First-principles data

[PET-OMAD-S (machine-learned potential)] BeZnGe2As4 (space group I-42m): lowest zone-center optical phonon frequency (negative if imaginary) = 79.52 1/cm, mean phonon thermal conductivity κ_ph at a temperature of 300 K = 24.39 W/(m K), phonon thermal conductivity κ_ph in the plane normal to c at room temperature = 25.71 W/(m K), κ_ph ∥ c at room temperature = 21.75 W/(m K), average κ_L at room temperature (isotopically pure) = 25.44 W/(m K)
[r²SCAN] BaLa₂Hg₃ (space group P4/mmm): lowest zone-center optical phonon frequency (negative if imaginary) = 37.04 1/cm